Computed values

When a neutral V-on-Fe antisite in VFeSb in P63/mmc (36-atom cell, from the pure elements) is calculated with r²SCAN (remark: doubtful), the formation energy is -1.20 eV.
We ran GGA-PBEsol on Nb substituting for Hf in Cs2Ag2HfSe4 in C222 (1 in 4) and found that its net spin moment of the cell is 0.960 μB and its largest spin moment on one atom is 0.511 μB.
We ran r²SCAN on a (100) thin film of Sn₂ZnLu (slab thickness of about 8 Å) and found that its work function is 3.97 eV.
When the (100) Nb₂CN surface in Imm2, orthorhombic (film thickness 7.4 Å) is calculated with r²SCAN, the computed band gap is 0.00 eV.
When a neutral O interstitial in PuO2 in Fm-3m (24-atom cell) is calculated with GGA-PBEsol, the largest shift of a host atom is 0.112 Å.
When neutral hydrogen at an interstitial site (Hᵢ) in ordered Mg₀.₂₅Cd₀.₅Hg₀.₂₅S in Pm, monoclinic (32-atom supercell) is calculated with HSE, the computed widest gap near the Fermi level is 1.882 eV and the computed gap between filled and empty levels is 0.000 eV.
We ran HSE on selenium on the phosphorus site (Se_P) (site 1 of 2) in In₆P₂As₃Sb in P1, triclinic (1-in-4 replacement) (remark: doubtful: it includes the strain energy of another functional's geometry) and found that its substitution energy is -0.08 eV.
We ran HISS on Zn₂SrCs₂S₄ in C2/m, monoclinic and found that its computed band gap is 3.86 eV.
When a (110) thin film of In₂Cs₂As₂S (ca. 12 Å thick, in the ordered crystal's own setting, outermost Cs sites occupied by Tl) is calculated with GGA-PBEsol, the computed smallest direct gap is 1.329 eV.
We ran BEEF-vdW on La substituting for Sr in SrY3Zn4 in P4/mmm (1 in 4) and found that its density of states within about 0.4 eV of the Fermi level is 0.864 states/eV per atom.
When zinc on the nickel site (Zn_Ni) in CuNiBa₆ in P-31c, trigonal (1-in-4 replacement) is calculated with r2SCAN+rVV10, the substitution energy is -0.21 eV.
When the (001) surface of CaTiF6 in Fm-3m (8.2 Å film) is calculated with GW (G0W0@PBEsol), the computed band gap is 10.37 eV.